DFT results

Formula	Space group	Case	Theory	Calculated Eg [eV]	observed
MgCu₂Se₂	R3̄m, no. 166	-	LDA (VWN)	0.00	-
CaZnAs	C2/m, no. 12	(010) facet, film 4.2 angstroms in thickness	DFT (r2SCAN)	0.43	-
Y3AlO	R-3m	-	DFT (r2SCAN)	0.00	-
ScPtNiGa	P6₃mc, no. 186	-	HSEsol	0.00	-
Cs₂TlH₃F₆	C2/m, no. 12	-	DFT (PBEsol)	5.18	-
LaPtBN	P4/nmm, no. 129	-	DFT-LDA	0.00	band gap = 0 eV (a metal, no gap)
Y₃RhIn₂Al₃	P6̄2m, no. 189	-	DFT (r2SCAN)	0.00	-
Ni₂AuGa	Pmma, no. 51	(001) facet, film 12.3 angstroms in thickness	HSEsol	0.00	-
LiCu₂TaSe₃S	Cm, no. 8	-	hybrid DFT (HSE06)	2.55	-
SrCa2Cu9	C2/m	(100) surface, 4.2 Å film	HISS	0.00	-
Ca₂CrSbO₆	P2₁/c, no. 14	(010) facet, film 8.3 angstroms in thickness	hybrid DFT (HSE06)	0.00	-
CdHg2ZnS4	I-42m	(100) surface, 8.6 Å film	hybrid DFT (HSE06)	1.87	-
Au₄Cu	I4/m, no. 87	(100) facet, film 12.8 angstroms in thickness	hybrid DFT (HSE06)	0.00	-
Sc2CrO6	I-42m	-	LDA+U	2.06	-
Ti5Au2Al	I4/mmm	(100) surface, 6.0 Å film	HSEsol	0.00	-
Ag₂CuPS₄	I4̄, no. 82	(100) facet, film 13.8 angstroms in thickness	hybrid DFT (HSE06)	2.64	-
TaTi₃Si₄	Cmc2₁, no. 36	-	HSE12s+SOC	0.00	-
Ti₂Nb₅Mo	I4/mmm, no. 139	(100) facet, film 9.1 angstroms in thickness	rev-vdW-DF2	0.00	-
WMo2CrN4	P-6m2	-	DFT (r2SCAN)	0.00	-
high-pressure orthorhombic iron tetraphosphide	-	(110) facet, film 8.9 angstroms in thickness	HISS	2.29	bulk FeP4 (monoclinic, P21/c): band gap = 0.32 eV (300 K, thermal gap, twice the resistivity activation energy, resistivity vs temperature)
barium tellurate	P2₁/c, no. 14	-	DFT (PBEsol)	2.39	-
InGaAl3P5	Imm2	(100) surface, 3.9 Å film	DFT (PBEsol)	1.70	-
SbSe	C2/m, no. 12	sheet, 1-layer	DFT-LDA	0.00	-
Cs₂In₂As₂O	C2/m, no. 12	(010) facet, film 4.3 angstroms in thickness	hybrid DFT (HSE06)	1.39	-
LaRuZn	-	(10-10) film, ~12 Å thick, indexed on the ordered crystal's axes, outermost La replaced by Pr	DFT (PBEsol)	0.00	-
W₄AlSe₈	F4̄3m, no. 216	(001) facet, film 5.1 angstroms in thickness	DFT (r2SCAN)	0.00	-
ordered LaP₀.₅As₀.₅	P4/mmm, no. 123	(110) facet, film 6.0 angstroms in thickness	DFT (r2SCAN)	0.38	-
CaMgCu	P4/nmm, no. 129	(100) facet, film 12.7 angstroms in thickness	DFT (r2SCAN)	0.00	-
OsAl	Pm-3m	(110) surface, 12.7 Å film	hybrid DFT (HSE06)	0.00	bulk OsAl (Pm-3m): band gap = 0 eV (a metal, no gap)
Cu₃In	I4/mmm, no. 139	(100) facet, film 5.7 angstroms in thickness	DFT (PBEsol)	0.00	-
Pd₅Ag	P4/mmm, no. 123	(101) facet, film 10.7 angstroms in thickness	HISS	0.00	-
3R-Lu₂CCl₂	-	sheet, 2 layers thick	r²SCAN+D3(BJ)	1.22	-